Compound  Symmetry  System  Method  Remark  Result
YGa3  Pm-3m  La substituting for Y, 1 in 8  DFT (r2SCAN)  doubtful  DOS within ~0.4 eV of E$_F$ 0.341 states/eV per atom
NbNiB2  Pnma  -  r²SCAN+SOC  doubtful: the average over energy may be far from the value at the Fermi level itself, and can even change the other way  DOS within ~0.4 eV of E$_F$ 0.363 states/eV per atom
Sc4CN  P2/m  neutral N vacancy, 24-atom cell  hybrid DFT (HSE06)  -  DOS within ~0.4 eV of E$_F$ 0.576 states/eV per atom
Hf3Te2  I4/mmm  Ti substituting for Hf (10-fold site), 3.7% Ti  HSE06+D3(BJ)  -  DOS within ~0.4 eV of E$_F$ 0.382 states/eV per atom
Ba2SrFe3O9  P-3m1  -  DFT (r2SCAN)  -  DOS within ~0.4 eV of E$_F$ 0.158 states/eV per atom; spin polarisation of the electronic states near the Fermi level 31.41 %; max. atomic spin moment m$_s$ 3.406 Bohr magnetons; E$_{mix}$ (ref. BaFeO$_3$ and SrFeO$_3$, both Pm-3m) 6.124 meV per atom
monoclinic La$_2$ScPdO$_6$  C2/m  -  DFT (r2SCAN)  doubtful: the average over energy may be far from the value at the Fermi level itself, and can even change the other way  DOS within ~0.4 eV of E$_F$ 0.248 states/eV per atom
tetragonal LaScGa$_6$  P4/mmm  zinc-for-gallium substitution (Zn$_\text{Ga}$) (next to 8 Ga, 2 La and 2 Sc), 1 in 24  r²SCAN+rVV10  -  DOS within ~0.4 eV of E$_F$ 0.424 states/eV per atom
rhombohedral FrPtF$_6$  R-3m  silver-for-platinum substitution (Ag$_\text{Pt}$), 1 in 4  DFT (r2SCAN)  -  DOS within ~0.4 eV of E$_F$ 0.750 states/eV per atom
BaCuN  P42/mmc  Ag substituting for Cu, 1 in 8  DFT (PBEsol)  -  DOS within ~0.4 eV of E$_F$ 0.298 states/eV per atom
monoclinic W$_3$VS$_7$Se  Pm  neutral vanadium antisite on the tungsten site (next to 4 S and 2 Se), 24-atom cell  rSCAN  -  DOS within ~0.4 eV of E$_F$ 0.396 states/eV per atom
tetragonal VCo$_2$Ga$_3$  P4/mmm  -  hybrid DFT (HSE06)  -  DOS within ~0.4 eV of E$_F$ 0.316 states/eV per atom
monoclinic Ni$_3$Au$_2$CuSn$_2$  Pm  neutral gold-site vacancy (V$_\text{Au}$) (next to 2 Au, 6 Ni and 4 Sn), 32-atom cell  TM  -  DOS within ~0.4 eV of E$_F$ 0.581 states/eV per atom
Pd4Pt2AlIn  I4/mmm  -  SCAN+rVV10  -  DOS within ~0.4 eV of E$_F$ 0.705 states/eV per atom; E$_{mix}$ (ref. Pd$_6$AlIn and Pt$_6$AlIn, both Fm-3m) -2.773 meV per atom
monoclinic LaThPt$_4$Si$_4$  C2/m  neutral platinum antisite on the silicon site (Pt$_\text{Si}$) (site 2 of 2), 30-atom cell  DFT (r2SCAN)  -  DOS within ~0.4 eV of E$_F$ 0.496 states/eV per atom
tetragonal Ti$_5$IrGa$_2$  I4/mmm  aluminum-for-gallium substitution (Al$_\text{Ga}$), 12.5% Al  BEEF-vdW  -  DOS within ~0.4 eV of E$_F$ 0.885 states/eV per atom
rhombohedral Pb$_2$AsI  R3m  sulfur-for-arsenic substitution (S$_\text{As}$), 1 in 7  r²SCAN+SOC  -  DOS within ~0.4 eV of E$_F$ 0.212 states/eV per atom